Computed values

* Ba7NiTa16O48 (Cm): DFT-PBEsol average volume per atom 15 Å3/atom
* Hg2TeS (P3m1): r2SCAN+rVV10 average volume per atom 30 Å3/atom
* Hf5ZrN6 (C2/m), cadmium dissolved at low concentration: DFT-r2SCAN E_sol(Cd_Zr) 2.16 eV, Zr-site substitutional solution enthalpy of Cd at solute saturation 2.16 eV, misfit volume of substitutional cadmium on the zirconium sublattice 2.5 Å^3
* YCuW2O8 (P2/c): DFT-r2SCAN ε_∞ (r2SCAN) 6.10
* AuInTe2(1 0 2) slab (I-42d): r2SCAN+rVV10 surface energy 0.4 J/m2
* LiYGe (P-62m): r2SCAN+rVV10 density ρ 4.60 g/cm3, E_hull (compound itself excluded from the hull) -85 meV atom⁻¹, cohesion energy 4.17 eV/atom, D(E_F) 0.04 per eV per atom
* MgCl6 (C2/m), (100) surface: r2SCAN+rVV10 surface energy 0.2 J/m2
* Mg2Ga2SeS4 (P-3m1): r2SCAN+rVV10 magnetic moment 0.0 μ_B/atom
* Mg2PtGa (P63/mmc): r2SCAN+rVV10 magnetic moment 0.0 μ_B/atom
* Mn6FeZnN2 (P4/mmm): DFT-r2SCAN (remark: the magnetic order is undecided) maximum atomic magnetic moment μ_max 3.91 μB, saturation magnetization 0.00 T, magnitude of the spin polarization at the Fermi level 0.00 %, energetic preference for ferromagnetism over the lowest-lying alternative ordering -64 meV per magnetic atom
* L10 FeNi (P4/mmm), (101) surface: DFT-r2SCAN (remark: on (101), next to Fe and Ni) E_ads(dissociated CO2, adjacent fragments, r2SCAN) -1.17 eV
* Sr2Ca(BO3)2 (C2/m): DFT-HSE06 E_f -3.0 eV/atom